Simulation summary

[r2SCAN meta-GGA] tetragonal Pr5Si4 in P4_12_12, #92, NM calculation: ΔHf = -0.7 eV atom⁻¹
[r2SCAN meta-GGA] Mg2GeO4 in P-3m1, (11-21) surface (remark: may be polar): surface energy = 1.7 J/m2
[r2SCAN meta-GGA] monoclinic Na2InTi(PO4)3 in Cc, #9: density = 3.36 g/cm^3, energy above the convex hull of competing phases = 34 meV per atom, cohesive energy per atom = 5.34 eV atom⁻¹
[ensemble Monte Carlo (on r²SCAN's valleys corrected by HSE06)] defect chalcopyrite CdGa2Te4 in I-4: v_drift (electrons, F = 20 kV/cm) = 0.35 10⁷ cm/s